DFT results

r2SCAN meta-GGA gives a (201)-oriented surface of NbSn (#198) a surface energy σ of 1.39 J/m2.

r2SCAN meta-GGA predicts that a (001)-oriented surface of TaNb2N5 (#63) has a surface energy σ of 1.33 J/m2.

r2SCAN meta-GGA gives a (101)-oriented surface of FeGa (#123) a surface energy σ of 1.22 J/m2.

r2SCAN meta-GGA predicts that the (132) surface of HgCd2TeSe2 (Imm2) has a surface energy σ of 0.27 J/m2.

r2SCAN meta-GGA predicts that a (110)-oriented surface of FeBe2 (#227) has a surface energy σ of 2.85 J/m2.

r2SCAN meta-GGA gives a (11-20)-oriented surface of ZrTiVMn3 (#164) a surface energy σ of 2.05 J/m2.

r2SCAN meta-GGA gives a (103)-oriented surface of Ni9Ge (#123) a surface energy σ of 2.45 J/m2.

r2SCAN meta-GGA gives the (0001) surface of Ru3B (P6322) a surface energy σ of 2.01 J/m2.

r2SCAN meta-GGA gives the (10-1) surface of Sc4PtSi4 (C2/m) a surface energy σ of 1.46 J/m2.

r2SCAN meta-GGA predicts that a (111)-oriented surface of Cs2SbBrCl5 (#141) has a surface energy σ of 0.11 J/m2.

r2SCAN meta-GGA gives a (010)-oriented surface of CeRe4Al2 (#65) a surface energy σ of 1.49 J/m2.

r2SCAN meta-GGA predicts that a (20-21)-oriented surface of Be7B2C3 (#186) (remark: may be polar) has a surface energy σ of 1.90 J/m2.

r2SCAN meta-GGA predicts that a (101)-oriented surface of AgZn2InS4 (#121) has a surface energy σ of 0.52 J/m2.

r2SCAN meta-GGA gives a (010)-oriented surface of MgVSiO4 (#62) a surface energy σ of 1.52 J/m2.

r2SCAN meta-GGA gives the (111) surface of Au2Ga3Al (Pn-3m) a surface energy σ of 0.87 J/m2.

r2SCAN+D4 gives a (0001)-oriented surface of Sb2Po2S (#166) a surface energy σ of 0.15 J/m2.